First-principles data

RPA@r2SCAN gives FeRuSi4 (P4/mmm, #123) (SL with (m, n) = (1, 1)) a formation energy from the elements of -0.26 eV per atom.
rMS-RPBEl gives CaYSeS (P4/mmm, #123) (SL with (m, n) = (1, 1)) (remark: doubtful: it includes the strain energy of another functional's geometry) a formation energy from the elements of -1.91 eV per atom.
r2SCAN gives LaYPt4Ga4 (P4mm, #99) (SL with (m, n) = (1, 1)) a formation energy from the elements of -1.07 eV per atom.
r2SCAN gives TaVMo2Mn2Ge2 (P-4m2, #115) (SL with (m, n) = (1, 1)) (remark: doubtful: it includes the strain energy of another functional's geometry) a formation energy from the elements of -0.05 eV per atom.
PBEsol gives cubic barium lead oxide a formation energy from the elements of -1.75 eV per atom.
r2SCAN predicts that ZrRh (Cmmm, #65) (remark: doubtful: it includes the strain energy of another functional's geometry) has a formation energy from the elements of -0.81 eV per atom.
PBEsol predicts that wolframite-type gallium orthoniobate has a formation energy from the elements of -2.44 eV per atom.
LDA gives a sheet of MnSeTe (remark: doubtful: it includes the strain energy of another functional's geometry) a formation energy from the elements of -0.10 eV per atom.